Formula & Symmetry & Functional & Result \\
\hline
Zr$_3$Fe & Immm, no. 71 & DFT (r2SCAN) & E$_{form}$ 0.04 eV per atom \\
calcium hexafluorotitanate (CaTiF$_6$) & C2/m, no. 12 & DFT (r2SCAN) & volumetric mass density 2.47 g cm⁻³ \\
Mg$_2$Cu$_3$Ge$_2$ & C2/m, no. 12 & DFT (r2SCAN) & avg. Bader charge (Mg) 1.61 e; avg. Bader charge (Cu) -0.43 e; avg. Bader charge (Ge) -0.97 e \\
RhGaSb & F$\bar{4}$3m, no. 216 & DFT (r2SCAN) & CIELAB lightness 76; redness (a*) 0.00; CIELAB b* -3; chroma (C*$_{ab}$) 3 \\